Calculated properties

Compound  Method  Remark  Result
Cl_Se substitution with a neighbouring V_Se on the far side of free-standing 1L 2H-WSe₂  rev-vdW-DF2  a lower bound, as the guest's own compounds aren't counted; not checked against measurements  neutral dopant formation energy in W-rich conditions with Cl₂(g) as the Cl reference 1.62 eV; neutral dopant formation energy in Se-rich conditions with Cl₂(g) as the Cl reference 3.10 eV
WS₂ (2H, freestanding monolayer) with an in-plane pair of adjacent V_S defects  rev-vdW-DF2  not checked against measurements  neutral-defect formation energy with μ_S from α-S 5.89 eV; formation energy of the neutral defect under W-rich conditions 3.40 eV; formation energy of the neutral defect under S-rich conditions 5.89 eV
vanadium on Mo's site beside O on S's site in free-standing monolayer 2H-MoS2  r2SCAN+rVV10  not checked against measurements  formation energy when neutral (from bcc V, O2 gas, bcc Mo and α-S) -1.33 eV